* Rh(111) with adsorbed Co(CO)3(NO) and no other surface species or termination layer, undissociated, 1.01 molecules/nm²: r²SCAN+rVV10 (remark: at best metastable, as a reacted form is lower in r2SCAN+rVV10) shortest C-Rh bond length between adsorbate and surface 1.89 angstrom, largest Δd(Co-C) on adsorption 0.253 angstrom, largest Δd(C-O) on adsorption 0.027 angstrom, largest Δd(Co-N) on adsorption -0.019 angstrom